Q: What does r2SCAN give for tetragonal YOF in P4/nmm, #129 (remark: without LO-TO splitting)?
A: The highest-frequency Γ mode without LO–TO splitting is 548 cm⁻¹.

Q: What does PBEsol give for ordered Sr3Si0.75Ge0.25O in Pm, #6 (-3% [001] uniaxial strain)?
A: The volume is 24.5 Å³ per atom.